Calculated properties

[r2SCAN+rVV10] O-adsorbed Pt(111) (θ = 5.0 O/nm², initially adsorbate-free surface), 0.80 nm² cell (remark: from a provisional projection; r2SCAN+rVV10's magnetism here may be an artefact): avg. ICOHP (Pt–Pt back bonds, intact), before modification, surface Pt binding 1 added O = -1.08 eV, avg. ICOHP (Pt–Pt back bonds, intact), after modification, surface Pt bound to 1 added O = -0.98 eV